GLLB-SC run on ZnGaAlS4 [I-4], at 1 GPa finished: hole conductivity effective mass (directional harmonic mean) = 0.571 mₑ
BEEF-vdW run on Ru₃NiGe₄ [Pm] (remark: doubtful: it includes the strain energy of another functional's geometry) finished: formation energy per atom = -0.21 eV per atom
PET-MAD-S 1.6+D3(BJ) (machine-learned potential) run on Ti₄SnS₁₀ [C2/m] finished: V/N = 19.9 Å3/atom
OFR2 run on ScB₃N₄ [Amm2], ordered Ima2 structure (remark: doubtful: a label or description may not fit the structure that was computed) finished: total-energy difference E − E(ordered P4̄3m) = -187.5 meV/atom
hybrid DFT (HSE06) run on Y₆AsP₄Bi [C2/m], [001] axis strained uniaxially by +0.8% finished: DOS within ~0.4 eV of EF = 0.080 states/eV per atom
hybrid DFT (HSE06) run on Li₂GeTe₃ [Cm], ordered Cm structure finished: calculated energy gap = 0.81 eV
DFT (r2SCAN) run on BaLaCoRuO₆ [I4̄] finished: D_calc = 7.054 g cm⁻³, mean nearest-neighbor separation = 2.104 Å, lattice parameter a = 5.540 Å, unit-cell parameter c = 8.163 Å, ⟨d⟩ from the Co site to its 6 NNs = 2.040 Å
DD-r²SCANH run on YGaI₂Cl₂ [P1̄], (001) biaxial strain, ε∥ = +2%, ε⊥ = 0 finished: calculated energy gap = 3.63 eV
MACE-MPA-0 (machine-learned potential) run on V₂Mn₃CoPb₂ [R3m] finished: formation energy per atom = 0.30 eV per atom
hybrid DFT (HSE06) run on TaCoSi [F4̄3m] finished: median energy of optical transitions = 3.941 eV
hybrid DFT (HSE06) run on ZrPt₃Ge₂Si₂ [Pm] finished: DOS within ~0.2 eV of EF = 0.289 states/eV per atom
DFT (r2SCAN) run on Ba₂CoAuN [P4/mmm], (001)-plane biaxial strain: +1% finished: lattice parameter a = 5.804 Å, unit-cell parameter c = 3.530 Å, D_calc = 7.604 g cm⁻³, mean nearest-neighbor separation = 2.546 Å, minimum distance from N to its nearest neighbors = 1.765 Å, longest N bond length in the first coordination shell = 1.765 Å
hybrid DFT (HSE06) run on ScP [Pm3̄m] finished: calculated energy gap = 0.00 eV [experiment: ScP (Fm-3m): band gap = 1.1 eV (p to d gap)]
DFT-PBEsol run on V₂W₂C₃ [C2/m] finished: formation energy per atom = -0.31 eV per atom
optB88-vdW run on Ta₄Pt₅Pd [P4/mmm], [100] axis strained uniaxially by +4.5% finished: DOS within ~0.2 eV of EF = 0.755 states/eV per atom
r²SCAN+SOC run on Ru₃Pt [Imm2], sheared by +4.5% between the [100] and [010] axes finished: DOS within ~0.2 eV of EF = 1.025 states/eV per atom, average band velocity magnitude at EF = 3.856 10⁵ m/s
AK13 run on chalcostibite CuSbS2 [Pnma], at 1.5 GPa finished: calculated energy gap = 1.26 eV [experiment: CuSbS2 (Pnma): band gap = 1.5 eV (direct, p-type)]
DFT-PBEsol run on NaTlO [Pmmn] finished: formation energy per atom = -0.95 eV per atom
DFT (r2SCAN) run on Sr₃MgFe₂O₉ [P3̄m1], (0001) biaxial strain, ε∥ = -4.5%, ε⊥ = 0 finished: conduction-band effective mass = 0.63 mₑ
rSCAN run on AgSb [Cmcm] finished: DOS within ~0.2 eV of EF = 0.451 states/eV per atom, average band velocity magnitude at EF = 9.649 10⁵ m/s
DFT (r2SCAN) run on NaYbF₃ [Pm3̄m] finished: D_calc = 5.308 g cm⁻³, mean nearest-neighbor separation = 2.325 Å, lattice parameter a = 4.294 Å, ⟨d⟩ from the Na site to its 12 NNs = 3.036 Å
DFT-PBEsol run on Ta₂VMn₃ [P6₃/mmc] finished: calculated energy gap = 0.00 eV
EAM (force field) run on FeNi₂ [P3̄m1] (remark: without LO-TO splitting) finished: top zone-centre optical mode = 267 1/cm
vdW-DF run on In7GaSe4S4 [P3m1], -0.75% uniaxial strain along [0001] finished: calculated energy gap = 0.72 eV
MACE-MPA-0 (machine-learned potential) run on NiPdSe₂ [Pnnm] finished: formation energy per atom = -0.25 eV per atom
r²SCAN+rVV10 run on GeSiC₃ [R3m] finished: formation energy per atom = 0.61 eV per atom
HSEsol run on C₂H₇N₃O₂ [P1̄], pressure: 2 GPa finished: calculated minimum vertical band gap = 5.026 eV
PET-OMat-S (machine-learned potential) run on MoSi2-type Cr₂Al, pressure: 6 GPa finished: V/N = 12.1 Å3/atom
optPBE-vdW run on Ni₈CuAu₃ [P6̄m2] finished: formation energy per atom = 0.20 eV per atom
DFT-PBEsol run on Pd₄PtSe [C2/m] finished: DOS within ~0.2 eV of EF = 0.739 states/eV per atom
DFT (r2SCAN) run on Sc₃GaAl₂N₆ [Cm], [001] axis strained uniaxially by -1.6% finished: conduction-band effective mass = 0.78 mₑ
DFT-PBEsol run on CmO₂ [Fm3̄m] finished: net magnetic moment μ = 2.00 Bohr magnetons per atom